{"compound": "a-In–Ga–Zn–O with cation ratio In:Ga:Zn = 3:1:2", "system": "O atom (bonded to 1 Ga and 3 Zn; 3.80 Å from the defect) at interstitial H (charge +1; as a hydroxyl; nearest metals Zn at 2.5 Å, In at 2.5 Å, In at 2.8 Å, In at 2.9 Å and Ga at 2.9 Å)", "method": "r²SCAN", "remark": "not checked against measurements; a learned potential made the glass; without the cell's charged background, about 0.2 eV higher per unit of positive charge; with the core hole its sign may differ", "initial-state O 1s core-level binding energy shift relative to the O average in the defect-free film [eV]": 0.48, "initial-state O 1s core-level shift (CLS) from the same atom's binding energy in the pristine structure [eV]": 0.04}
{"compound": "a bilayer of boron phosphide on MoSSe (S-Mo-Se from the bottom) sliding from AbA Ba to AbA Cb stacking", "system": "sites lettered from the bottom, anions in capitals, strained to a common lattice", "method": "LDA", "remark": "not checked against measurements; the LDA lacks long-range dispersion", "interlayer binding energy (in AbA Cb stacking) [meV/Å²]": 13.48}
{"compound": "an O vacancy holding one H in amorphous In-W oxide (In:W = 5:1)", "system": "charge +1, with H bonded to W at 1.82 Å, and 2.30 Å from the nearest O", "method": "r²SCAN", "remark": "a learned potential made the glass; this method's wavenumbers just missed their lab check", "highest H vibrational frequency in the harmonic approximation [cm⁻¹]": 1497, "Bader charge on H [e]": -0.47}
{"compound": "amorphous indium-gallium oxide (3:1 In:Ga)", "system": "O atom (bonded to 1 In and 2 Ga; 3.66 Å from the defect) at an O vacancy holding two H (charge +2; as one H on metal and a hydroxyl; the missing O was bonded to 3 In and 1 Ga; nearest metals In at 2.1 Å, Ga at 2.2 Å, In at 2.2 Å, In at 2.5 Å and In at 3.4 Å)", "method": "r²SCAN", "remark": "not checked against measurements; a learned potential made the glass; without the cell's charged background, about 0.2 eV higher per unit of positive charge; with the core hole its sign may differ", "initial-state O 1s core-level binding energy shift relative to the O average in the defect-free film [eV]": 0.56, "initial-state O 1s core-level shift (CLS) from the same atom's binding energy in the pristine structure [eV]": 0.23}
{"compound": "bare Ir(111)", "system": "reaction F* + SiMe3* → SiMe3F (ligand's removal by a reducing agent's fragment; following SiMe3F → SiMe3* + F*; the grafted Si is bonded to one Ir of the surface), 1.02 nm² cell", "method": "rev-vdW-DF2//r2SCAN+rVV10", "remark": "not checked against measurements; other bonds change too", "reaction energy including product desorption [eV]": -0.31, "reaction energy ΔE before by-product desorption, products adsorbed [eV]": -0.55, "E_des (product) [eV]": 0.24}
{"compound": "m-ZrO2", "system": "Mg_Zr–Ge_Zr complex, charge -1, spin 1/2, about C1 symmetry, nucleus: Zr with 7 O at 2.09 to 2.21 Å, 3.12 Å from the atom with the most spin", "method": "HSE06", "remark": "this charge is never the stable one", "quadrupolar coupling constant of ⁹¹Zr [MHz]": -22.7, "quadrupole asymmetry parameter": 0.86, "Voronoi atomic spin population ρ [electrons]": -0.005, "s contribution to the site's PAW-sphere spin magnetisation [electrons]": -0.001, "atomic d spin population ρd (PAW sphere) [electrons]": -0.004}
{"compound": "an O vacancy with added F near the interface of amorphous ZrO2 on amorphous Al2O3", "system": "5.2 Å into the amorphous Al2O3 from interface 1", "method": "HSE06", "remark": "one site in one model; the glass itself may hold the carrier; a nearby site is lower; a lower state of another sort isn't counted; involves a charge at which the stack's own anions bond to each other; this method missed its lab check", "Et − Ev (+3/+1), a-ZrO2 [eV]": 0.82}
{"compound": "amorphous SiOCN (hydrogen content 11 at.%, cell composition Si40O40N18C10H14)", "system": "reaction Si-O + CH3OH → Si-OCH3 + H-O of one molecule with one Si-O bond, at one 1.68 Å bond picked for a low product, with the attacked Si bonded to 2 O, 1 N and 1 C, and the leaving O to 2 Si at an angle of 153° to the bond", "method": "PBE0-D3(BJ) on r2SCAN+rVV10 geometries", "remark": "not checked against measurements; the glass is a bond-switching model", "relative energy ΔE of the reactant complex (free gas + empty glass = 0) [eV]": -0.73}
{"compound": "β-Si3N4", "system": "H_i–Si_N complex, 3-coordinate N site, mean N–Si bond length 1.74 Å, spin-only moments 1 μB (charge -1) and 0 μB (charge -2), charge -1 in a higher-lying local minimum", "method": "HSE06", "remark": "one charge is never the lowest (negative U); the pair isn't bound at some charges; such barriers missed their lab check, and real ones can be far lower", "classical electron-capture energy barrier from the crossing of the configuration-coordinate curves, initial charge -1 [eV]": 0.16, "Marcus activation energy for electron capture by the defect in charge state -1 [eV]": 0.27, "Marcus activation energy for hole capture by the defect in charge state -2 [eV]": 0.93}
{"compound": "bulk GaSb (F-43m) in which 1.56% of the gallium sites are occupied by tin (impurity density 2.7×10²⁰ cm⁻³)", "system": "ordered neutral dopants, r2SCAN+rVV10 lattice parameters of the pristine host, spin-orbit coupling neglected", "method": "LAK on r2SCAN geometries", "remark": "not checked against measurements", "EF − EC (rigid-band approximation, undoped host at the same electron concentration) [eV]": 0.349, "density of states at the Fermi energy for a rigid-band model of the pristine host with equal electron density [per eV per cm³]": 2e+21}
{"compound": "NO on an otherwise clean Al(111) surface", "system": "not dissociated, surface concentration 0.91E14 cm-2", "method": "r2SCAN+rVV10", "remark": "at best metastable, as a reacted form is lower in r2SCAN+rVV10", "min. d(N–Al), adsorbate N to surface Al [Å]": 1.86, "min. d(O–Al), adsorbate O to surface Al [Å]": 1.77, "largest Δr(N–O) upon adsorption [Å]": 0.315}
{"compound": "reaction of H3O⁺(aq) with the SnO2 model cluster Sn(OH)3-OSn(OH)3 that hydrolyzes the Sn–O bond", "system": "reactants plus 2 explicit H2O, etchant conc. 1 M, hydrolysis route", "method": "LC-ωPBE-D3(BJ)/SMD//B3LYP-D4", "remark": "this method missed its lab check; the change with temperature is unreliable; rough, as its top isn't a saddle; the metal has fewer neighbors than in many solids, so may react far more easily than its film; the metal may hold too few waters; ωB97M-V's barriers on metals are below measured ones; forms with a further bridge, which can be much lower, were left out", "lg(k/s⁻¹) per bond from Eyring theory at 80 °C and c(etchant) = 1 mol/L": 6.0, "lg(k/s⁻¹) per bond from Eyring theory at 160 °C and c(etchant) = 1 mol/L": 7.2}